Computed values

solvated second intermediate (INT2) in H$_3$O⁺-assisted HF cleavage of the Si-Ge bond of cluster SiH(OH)$_2$-GeH$_3$ (SiGe model) in aqueous solution, 3 further explicit waters, etchant at 1 mol/L, its parts already together, associative path; at this point: with the bond broken and a new group on the center; B3LYP-D4/C-PCM; length of the Si–Ge bond to the leaving group 4.248 Å; new Si–F bond length 1.612 Å; entering group–reaction centre–leaving group bond angle 79 deg
TS3 (aqueous Si–Ge cleavage by HF$_2$⁻, SiH$_2$(GeH$_3$)-GeH$_3$ cluster model of SiGe), no further explicit waters, etchant at 1 mol/L, associative path; at this point: H transfer; B3LYP-D4/C-PCM; length of the Si–Ge bond to the leaving group 3.854 Å; magnitude of the imaginary vibrational frequency 1054 cm-1
second TS of H$_3$PO$_4$-promoted hydrolytic Si–Ge bond scission in aqueous Si(GeH$_3$)$_3$-GeH$_3$ (a molecular model of SiGe), 3 further explicit waters, etchant at 1 mol/L, direct path with no adduct; at this point: 2 H transfers; B3LYP-D4/C-PCM; length of the Si–Ge bond to the leaving group 4.234 Å; magnitude of the imaginary vibrational frequency 809 cm-1
aqueous Si(OH)-Ge at a corner of a ten-atom cage cut from silicon and capped with H, as on a (111) face, with Si elsewhere, before any attack on the bond shown by the dash; B3LYP-D4/C-PCM; length of the Si–Ge bond to the leaving group 2.394 Å
TS3 (aqueous Si–Ge cleavage by HF$_2$⁻, Si(GeH$_3$)(OH)$_2$-GeH$_3$ cluster model of SiGe), 2 further explicit waters, etchant at 1 mol/L, associative path; at this point: 3 H transfers; B3LYP-D4/C-PCM; length of the Si–Ge bond to the leaving group 4.118 Å; magnitude of the imaginary vibrational frequency 1306 cm-1
earliest intermediate in the water-mediated cleavage of the Si-Ge bond joining Si(GeH$_3$)(OH)F to GeH$_3$ (a SiGe cluster model) in water, 3 further explicit waters, in pure water, associative path; at this point: adduct; B3LYP-D4/C-PCM; length of the Si–Ge bond to the leaving group 2.404 Å
second saddle point along the reaction coordinate for Si–Ge cleavage by OH⁻ in water (SiGe modeled as a SiF$_3$-Ge(GeH$_3$)$_3$ cluster), 3 further explicit waters, etchant at 1 mol/L, associative path; at this point: Si-Ge breaks; B3LYP-D4/C-PCM; length of the Si–Ge bond to the leaving group 3.202 Å; magnitude of the imaginary vibrational frequency 58 cm-1
first transition state in the aqueous oxidation of the Si-Ge bond of Si(OH)-Ge at a corner of a ten-atom cage cut from silicon and capped with H, as on a (111) face, with Si elsewhere (a cluster model of SiGe) by HO2⁻, 3 further explicit waters, etchant at 1 mol/L, multistep oxidation; at this point: Si-O forms; B3LYP-D4/C-PCM; length of the Si–Ge bond to the leaving group 2.433 Å; magnitude of the imaginary vibrational frequency 71 cm-1; length of the partially formed Si-O bond 2.567 Å; angle of the bond being formed to the leaving-group bond 173 deg
third saddle point along the NH$_3$-promoted aqueous hydrolysis of the Si-Ge bond of SiH$_2$(OH)-GeH$_3$ (cluster model for SiGe), 3 further explicit waters, etchant at 1 mol/L, associative path; at this point: H transfer; B3LYP-D4/C-PCM; length of the Si–Ge bond to the leaving group 4.089 Å; magnitude of the imaginary vibrational frequency 1387 cm-1